First-principles data

| formula | case | functional | remark | outward E_kin of SiF after escape (estimate for 27.73 eV recoil) [eV] | outward E_kin of SiF after escape (estimate for 29.25 eV recoil) [eV] |
|---|---|---|---|---|---|
| β-Si3N4(0001) functionalized with 6.0 F/nm² and 6.0 NH/nm² | recoil ejection of SiF from the surface, kick 50° from the outward normal at a random open azimuth to the group SiF as a whole, which has 3 Si-N bonds to the surface and whose Si lies 1.28 Å below the highest atom, 1.50 nm² cell at 0 K | r2SCAN molecular dynamics | not checked against measurements | 1.26 | 2.17 |